First-principles data

According to r²SCAN+rVV10, the band of the antisymmetric Si-C stretch of C bonded to four Si (mixed with the rock of SiH3 bonded to C; the lower in wavenumber of 2 such; 2 modes per cell) at the reacting site after the step Si2H6(g) → SiH3* + SiH3* (at the two atoms of one dimer (bare Si and bare C)) on otherwise hydrogen-saturated 2×1 silicon (001) surface (2.4 nm² per periodic cell) (remark: the product may have lower forms; less sure, as it couples to atoms that were held) has a share of the named motion in the band of 45 %. According to r²SCAN+rVV10, the band of the Si-Si stretch of Si bonded to three C and Si (mixed with the motion of the slab's own bonds; one mode per cell) at the reacting site after the step Si-H* + SiMe3(NMe2) → Si-SiMe3* + HNMe2 on Si0.5Ge0.5(100)-(2×1):H (one H bonded to each dimer atom) (1.2 nm² per periodic cell) (remark: one random arrangement of the alloy; the product may have lower forms) has a share of the named motion in the band of 66 %. According to r²SCAN+rVV10, the band of the bend of OH bonded to two Zr (mixed with the symmetric Zr-O stretch of OH bonded to two Zr; antisymmetric Zr-O stretch of OH bonded to two Zr; the 4th highest in wavenumber of 4 such; one mode per cell) at the reacting site before the step O-H* + SiMe3(NMe2) → O-SiMe3* + HNMe2 on hydroxylated (001) surface of monoclinic ZrO2 with 7.5 bridging OH groups per nm² (1.1 nm² per periodic cell) (remark: less sure, as it couples to atoms that were held) has a share of the named motion in the band of 58 %. At the r²SCAN+rVV10 level, the band of the bend of OH bonded to Hf (one mode per cell) at the reacting site before the step O-H* + SiCl4 → O-SiCl3* + HCl on HfO2(-111) (monoclinic, hydroxylated, terminal OH 2.3/nm², bridging OH 2.3/nm²) (1.3 nm² per periodic cell) shows a share of the named motion in the band of 79 %. At the r²SCAN+rVV10 level, the band of the wag of NH2 bonded to Hf and N (mixed with the bend of OH bonded to Hf and Si; one mode per cell) at the reacting site after the step O-HfCl3* + N2H4 → O-HfCl2(NHNH2)* + HCl (earlier: HfCl4 binds at O-H and loses Cl as HCl) on SiO2(101) (α-cristobalite, 4.9 single silanols/nm²) (1.6 nm² per periodic cell) (remark: the product may have lower forms) shows a share of the named motion in the band of 28 %. At the r²SCAN+rVV10 level, the band of the wag of SiH2 bonded to two O (mixed with the antisymmetric Si-O stretch of O bonded to Ga and Si; one mode per cell) at the reacting site after the step O-H* + O-SiH3* → (O)2SiH2* + H2 (earlier: SiH3(NiPr2) binds at O-H and loses NiPr2 as HNiPr2) on a-InGaZnO4 with 6.9 surface OH sites per nm² (1.2 nm² per periodic cell) (remark: one small patch, and a learned potential made the glass; the product may have lower forms) shows a share of the named motion in the band of 54 %. According to r²SCAN+rVV10, the band of the antisymmetric Mo-C stretch of C bonded to Mo and O (3 modes per cell) at the reacting site after the step Mo(CO)6 → Mo(CO)5* + CO on β-Si3N4(0001) surface terminated with 6.0 NH2 and 6.0 NH per nm² (1.5 nm² per periodic cell) (remark: the product may have lower forms; less sure, as it couples to atoms that were held) has a share of the named motion in the band of 69 %. At the r²SCAN+rVV10 level, the band of the antisymmetric N-C stretch of CH3 bonded to N (mixed with the bend of OH bonded to two Al; rock of CH3 bonded to N; one mode per cell) at the reacting site after the step O-H* + SiMe2(NMe2)2 → O-SiMe2(NMe2)* + HNMe2 on hydroxylated α-Al2O3(0001), with 15.3 bridging OH per nm² (1.4 nm² cell) (remark: the product may have lower forms) shows a share of the named motion in the band of 43 %. According to r²SCAN+rVV10, the band of the skeletal bend at C bonded to three C, Pt and Ru (mixed with the C-C stretch of CH2 bonded to C and Ru; rock of CH2 bonded to C and Ru; the highest in wavenumber of 4 such; one mode per cell) at the reacting site after the step Pt(MeCp)Me3 → C9H15Pt* + H* (Pt(MeCp)Me3 dissociates at a C-H bond of the ring's methyl) on O/Ru(0001) at θ = 1/4 ML, hcp hollow sites, (2×2) (1.0 nm² per periodic cell) (remark: the product may have lower forms) has a share of the named motion in the band of 20 %. At the r²SCAN+rVV10 level, the band of the in-plane vibration of H bonded to three Mo (mixed with the up-and-down vibration of H bonded to three Mo; the higher in wavenumber of 2 such; 2 modes per cell) at the reacting site after the step H2 → H* + H* (H2 dissociates at a bond to H) on Mo(110), with half a layer of O in threefold hollows (2×1) (1.1 nm² cell) (remark: the product may have lower forms) shows a share of the named motion in the band of 68 %.